{"formula": "monoclinic BeHgZn2Te4", "sg": "No. 6", "xc": "MACE-MPA-0 (machine-learned potential)", "remark": "without LO-TO splitting", "ω_max(Γ) [cm⁻¹]": 423}
{"formula": "PtNi3Si4", "sg": "R3", "xc": "LDA", "unit-cell parameter a [Å]": 6.469, "length of lattice vector c [Å]": 7.834, "ρ_calc [g/cc]": 8.484, "avg. NN distance r_NN [Å]": 2.345, "shortest bond length from Si to its first coordination sphere [Å]": 2.323, "maximum first-shell Si–neighbour separation r_max [Å]": 2.993}
{"formula": "Ba2LaTaO6", "sg": "R-3", "case": "-1% biaxial strain in the (0001) plane", "xc": "PBEsol", "E(ε) − E(0) [meV atom⁻¹]": 2.357, "mean biaxial stress (tension positive) [GPa]": -2.230}
{"formula": "tetragonal ordered PbZr0.5Ti0.5O3", "sg": "No. 99", "case": "-1.2% biaxial strain in the (001) plane", "xc": "r2SCAN+rVV10", "remark": "without LO-TO splitting", "ω_max(Γ) [cm⁻¹]": 810}